Formula; Space group; Functional; Remark; Mixing energy relative to Ga₅NP₄ and Al₅NP₄ in the Imm2 structure [meV per atom]
AlGa4NP4; Cm; PBEsol+D3(BJ); doubtful: it includes the strain energy of another functional's geometry; -10.97
Al₄GaNP₄; Imm2; SCAN; doubtful: it includes the strain energy of another functional's geometry; 19.54